DFT results

Within rev-vdW-DF2, the band of the O-H stretch of hydrogen-bonded OH bonded to Al and Si (one mode per cell) at the reacting site after the step Al-O-H* + HfCl4 → Al-O-HfCl3* + HCl (earlier: AlMe3 monomer binds at O-H and loses Me as CH4, then H2O replaces the grafted group's Me with OH, releasing CH4 (twice)) on α-cristobalite SiO2(101) surface with 4.9 single silanol groups per nm² (1.6 nm² cell) (remark: not checked against measurements; the product may have lower forms) is found to have an IR intensity per cell from the dynamic dipole normal to the surface of 260 km/mol.